At the r²SCAN+rVV10 level, orthorhombic K₂Te₃ (space group Pnma, orthorhombic) (species: H2O, start: crystal) shows an energy released on H₂O uptake of 0.71 eV per molecule and a gravimetric H₂O uptake in the first step of 0.0 %.
According to r2SCAN, Ra2PbO4 (space group I4/mmm) (species: H2O) has an energy released on H₂O uptake of 1.26 eV per molecule and a gravimetric H₂O uptake in the first step of 1.2 %.
According to r2SCAN, hexagonal ErAl₃C₃ (space group P6₃/mmc, hexagonal) (species: H2O O2) has an energy released on H₂O uptake of 3.49 eV per molecule, a gravimetric H₂O uptake in the first step of 25.4 %, an energy released on O₂ uptake of 10.67 eV per molecule and a gravimetric O₂ uptake in the first step of 22.5 %.
According to r²SCAN+D4, Si3Br2Cl5 (space group P-1) (species: H2O) has an energy released on H₂O uptake of 2.20 eV per molecule and a gravimetric H₂O uptake in the first step of 2.1 %.